Formula & System & Method & Remark & Result \\
\hline
Ru(0001) with a (2×2) overlayer of 0.25 ML O in hcp hollow sites & reaction HfCp(NMe2)3 → Hf(C5H5)(NMe2)2* + NMe2* (HfCp(NMe2)3 = (cyclopentadienyl)tris(dimethylamido)hafnium), surface cell area 1.01 nm² & optB88-vdW//r2SCAN+rVV10 & r2SCAN+rVV10 missed its lab check on barriers; crowded by its periodic images; the adsorbed molecule has a nearly broken bond & activation barrier (from the adsorbed state) 0.46 eV \\
amorphous Si3N4 with 4.3 NH2 and 4.3 NH per nm² & reaction N-H* + NiCp2 → N-Ni(C5H5)* + CpH (NiCp2 = bis(cyclopentadienyl)nickel), 1.16 nm² cell & r2SCAN+rVV10 & this method missed its lab check on barriers; a lower path may exist; a spin crossing wasn't calculated; its edge-sharing tetrahedra may be unusually reactive; one patch of a glass that a learned potential made; the slab has a lower form & activation barrier (from the adsorbed state) 1.47 eV; transition-state energy (relative to the separated reactants) 0.75 eV \\
bare CoSi2(111), ending in a Si-Co-Si trilayer & reaction aniline → NHPh* + H* (by N-H scission), 1.10 nm² cell & rev-vdW-DF2//r2SCAN+rVV10 & r2SCAN+rVV10 missed its lab check on barriers & activation barrier (from the adsorbed state) 0.92 eV; transition-state energy (relative to the separated reactants) -0.12 eV \\
amorphous HfO2 with 6.7 OH per nm² after the reaction O-H* + Ru(EtCp)(dmpd) → O-Ru(EtCp)* + Hdmpd & reaction Ru(EtCp)* + H2 → RuH* + EtCpH, surface cell area 1.19 nm² & optB88-vdW//r2SCAN+rVV10 & not checked against measurements; from a constrained structure, not a true saddle; one patch of a glass that a learned potential made; the reference surface relaxed to a lower form & activation barrier (from the adsorbed state) 0.71 eV; transition-state energy (relative to the separated reactants) 0.56 eV \\
Si(100)-(2×1), with one OH and one H on each dimer, and every OH on the same side of the row & reaction Si-H* + MoCl5 → Si-Cl* + MoHCl4, 1.18 nm² cell & optB88-vdW//r2SCAN+rVV10 & r2SCAN+rVV10 missed its lab check on barriers; a lower path may exist; a lower, reacted state exists; includes a surface proton's move & activation barrier (from the adsorbed state) 1.29 eV \\
bare (100) face of TiN & reaction W(CO)6 → W(CO)5* + CO* at a full inhibitor layer of aniline (bound by aniline → C6H6N* + ½ H2; 4.5 per nm²), surface cell area 1.78 nm² & rev-vdW-DF2//r2SCAN+rVV10 & not checked against measurements; an unconfirmed saddle; its electronic state is in doubt & activation barrier (from the adsorbed state) 2.43 eV \\
NH2-functionalized α-cristobalite SiO2(101) (4.9 groups nm⁻²) & reaction N-H* + Hf(MeCp)2Me(OMe) → N-Hf(MeCp)2Me* + MeOH (Hf(MeCp)2Me(OMe) = methoxo(methyl)bis(methylcyclopentadienyl)hafnium), surface cell area 1.63 nm² & rev-vdW-DF2//r2SCAN+rVV10 & r2SCAN+rVV10 missed its lab check on barriers; the slab has a lower form; the surface is metastable, as it has a lower form & activation barrier (from the adsorbed state) 1.23 eV; transition-state energy (relative to the separated reactants) 0.42 eV \\
clean C54-TiSi2(001) & reaction [C2H3O2]* + Hf(NMe2)4 → NMe2* + [C2H3O2]Hf(NMe2)3* (Hf(NMe2)4 = tetrakis(dimethylamido)hafnium) at a full inhibitor layer of acetic acid (bound by AcOH → C2H3O2* + H*; 3.2 per nm²), less one molecule per cell,, surface cell area 1.57 nm² & r2SCAN+rVV10 & not checked against measurements; an unconfirmed saddle; the slab has a lower form & activation barrier (from the adsorbed state) 2.02 eV \\
Ge(100) (2×1) reconstructed surface with every dimer atom capped by one H & reaction HfCl4 → HfCl3* + Cl*, surface cell area 1.28 nm² & rev-vdW-DF2//r2SCAN+rVV10 & r2SCAN+rVV10 missed its lab check on barriers & activation barrier (from the adsorbed state) 1.50 eV; transition-state energy (relative to the separated reactants) 1.04 eV \\
clean Pt(111) surface & reaction Ru(cymene)(chd) → Ru(chd)* + cymene* (Ru(cymene)(chd) = (1,3-cyclohexadiene)(p-cymene)ruthenium), surface cell area 1.07 nm² & r2SCAN+rVV10 & this method missed its lab check on barriers; crowded by its periodic images; from a constrained structure, not a true saddle; its electronic state is in doubt; the adsorbed molecule has a nearly broken bond & activation barrier (from the adsorbed state) 0.59 eV \\
hydroxylated wurtzite ZnO(0001), with 5.6 bridging OH per nm² & reaction Ru(dmbd)(CO)3 → Ru(dmbd)(CO)2* + CO (Ru(dmbd)(CO)3 = tricarbonyl(2,3-dimethylbutadiene)ruthenium), 1.08 nm² cell & HSE06-D3(BJ)//r2SCAN+rVV10 & r2SCAN+rVV10 missed its lab check on barriers; a lower, reacted state exists; the polar slab has an unscreened field & activation barrier (from the adsorbed state) 1.54 eV \\
bare Co(0001) & reaction C2H5O* → C2H4O + H* at a full inhibitor layer of ethanol (bound by EtOH → C2H5O* + ½ H2; 5.4 per nm²), 1.47 nm² cell & optB88-vdW//r2SCAN+rVV10 & r2SCAN+rVV10 missed its lab check on layers' densities and losses & activation barrier 1.08 eV; reaction energy (to the adsorbed products) 0.77 eV; reaction energy (to the separated products) 1.22 eV; desorption energy of the gaseous product 0.45 eV \\